Simulation summary

Compound	Space group	Method	Result
RbKHfO$_{2}$(O$_{2}$)	Pca2$_{1}$	r2SCAN	shear modulus 17 GPa; Young's modulus 44 GPa
Re$_{5}$B$_{6}$	Cmmm	r2SCAN	density 15.59 g/cm³; energy above competing phases 386 meV/atom; cohesive energy 6.81 eV/atom; states at Fermi level 0.55 per eV per atom
HfNbN$_{2}$	P$\bar{3}$m1	PBEsol	density 11.15 g/cm³; energy above competing phases 177 meV/atom; states at Fermi level 0.35 per eV per atom
Ta$_{16}$CuGe$_{4}$C$_{8}$Se$_{8}$	P6$_{3}$/mmc	r2SCAN	net magnetic moment 0.00 μB/atom